Computed values

BaYAgS3 [Cmcm, orthorhombic]
functional: r2SCAN+rVV10
magnetic moment: 0.00 μB per atom

Lu16Zr15O52(BO3)F [Pm, monoclinic]
functional: r2SCAN
density: 6.13 g/cm³
energy above competing phases: 146 meV/atom
cohesive energy: 7.26 eV/atom

Zn2ScTe4 [P-3m1, trigonal]
functional: r2SCAN+rVV10
density: 5.54 g/cm³
cohesive energy: 3.22 eV/atom
states at Fermi level: 0.455 per eV per atom

Cu2PdO4 [C2/m, monoclinic]
functional: r2SCAN
remark: the magnetic order is undecided
magnetic moment: 0.05 μB per atom

BaPbO2 [P21/c, monoclinic]
functional: HSE06
calculated least direct gap: 3.57 eV
calculated band gap with spin-orbit coupling: 3.38 eV

Y5Al3C4 [P4/mbm]
functional: r2SCAN
density: 4.56 g/cm³
energy above competing phases: 10 meV/atom
cohesive energy: 5.67 eV/atom
states at Fermi level: 0.35 per eV per atom

K3Sr2Ca2Bi3F20 (151) surface [Cmm2, orthorhombic]
functional: r2SCAN
surface energy: 0.34 J/m²

ZnZrSn5O13 [C2/m], (30-2) surface
functional: r2SCAN
surface energy: 1.12 J/m²

Ti4Au6N3 [R-3m, rhombohedral]
functional: r2SCAN
magnetic moment: 0.00 μB per atom

K3H(CO3) [R-3c]
functional: HSE06
calculated least direct gap: 5.66 eV

CaTi6VN8 [Fm-3m]
functional: r2SCAN
magnetic moment: 0.00 μB per atom

CrSi11O25 [C2, monoclinic]
functional: r2SCAN
density: 2.25 g/cm³
energy above competing phases: 16 meV/atom
cohesive energy: 6.26 eV/atom

Hf2Sb [P63/mmc, hexagonal]
functional: r2SCAN
remark: the magnetic order is undecided
largest atomic moment: 0.07 μB
magnetisation: 0.03 T
size of the spin polarisation at Fermi level: 8 %
lead of parallel spins over the best other order: 1 meV per magnetic atom

CuReO4 [P2/c, monoclinic]
functional: r2SCAN+U+rVV10
volume: 11.0 Å³ per atom

TiC [P63/mmc, hexagonal]
functional: r2SCAN
bulk modulus: 256 GPa
measured: TiC (NaCl structure, Fm-3m): bulk modulus = 242 GPa (from elastic constants)

mullite-type Bi2Al4O9, V_Bi (q = 0)
functional: r2SCAN
change of the net moment by a vacancy: 1 μB